First-principles data

ZnO(10-10)/ferroelectric orthorhombic HfO2(100) | r²SCAN+rVV10 with HSE06 band edges | valence offset (film less substrate) 1.21 eV | conduction offset (film less substrate) -2.30 eV [experiment: the interface of ZnO with HfO2: conduction band offset = 2.29 eV (HfO2's edge is the higher)]
Ia-3 Gd2O3(110) on Fm-3m Mg2Ge(110) | r²SCAN+rVV10 with HSE06 band edges (remark: 4f levels left out) | valence offset (film less substrate) -3.86 eV | conduction offset (film less substrate) 1.12 eV
Fm-3m BaS(100) on Fm-3m RbCl(100) | r²SCAN+rVV10 with HSE06 band edges | valence offset (film less substrate) 2.47 eV | conduction offset (film less substrate) -0.754 eV
Bi2TeO6(010)/tetragonal HfO2(100) | r²SCAN+rVV10 with HSE06 band edges | valence offset (film less substrate) 0.771 eV | conduction offset (film less substrate) -2.57 eV
trigonal SiO2(10-10)/cubic HfO2(110) | r²SCAN+rVV10 with HSE06 band edges | valence offset (film less substrate) -0.0315 eV | conduction offset (film less substrate) 2.40 eV
trigonal SiO2(10-11)/trigonal GeO2(01-11), coincidence cell 4 | r²SCAN+rVV10 with HSE06 band edges | valence offset (film less substrate) -0.0480 eV | conduction offset (film less substrate) 2.38 eV
Rb2O(111)/Te2O5(10-1) | r²SCAN+rVV10 with HSE06 band edges | valence offset (film less substrate) 1.16 eV | conduction offset (film less substrate) 0.576 eV
YNiBi(110)/La2Hf2O7(110) | r²SCAN+rVV10 with HSE06 band edges | valence offset (film less substrate) 4.71 eV | conduction offset (film less substrate) -0.979 eV
PbTe(100)/Y6WO12(11-20) | r²SCAN+rVV10 with HSE06 band edges | valence offset (film less substrate) 2.30 eV | conduction offset (film less substrate) -1.73 eV
TiO2(110) [P4_2/mnm]/tetragonal ZrO2(100) | r²SCAN+rVV10 with HSE06 band edges | valence offset (film less substrate) 0.637 eV | conduction offset (film less substrate) -1.68 eV
KCl(110)/cubic ZnS(110) | r²SCAN+rVV10 with HSE06 band edges | valence offset (film less substrate) -1.34 eV | conduction offset (film less substrate) 1.85 eV
Ar(111)/CaMg2N2(0001) | r²SCAN+rVV10 with HSE06 band edges | valence offset (film less substrate) -7.84 eV | conduction offset (film less substrate) -0.734 eV
BiOCl(001)/Cu3NbSe4(110), coincidence cell 2 | r²SCAN+rVV10 with HSE06 band edges | valence offset (film less substrate) -3.37 eV | conduction offset (film less substrate) -2.15 eV
I-43m Li3NbO4(100) on Pbca PdSe2(001) | r²SCAN+rVV10 with HSE06 band edges | valence offset (film less substrate) -2.29 eV | conduction offset (film less substrate) 2.53 eV
P21/c La2SiO5(100) on C2/c BiVO4(010) | r²SCAN+rVV10 with HSE06 band edges | valence offset (film less substrate) -0.0622 eV | conduction offset (film less substrate) 3.04 eV
Fm-3m LiF(100) on Pnnm PtO2(110) | r²SCAN+rVV10 with HSE06 band edges | valence offset (film less substrate) -3.31 eV | conduction offset (film less substrate) 6.43 eV